First-principles data

Crystal & Symmetry & Theory & Electron effective mass m* [m₀] \\
\hline
TaNbSnO6 & Cm & r²SCAN & 1.02 \\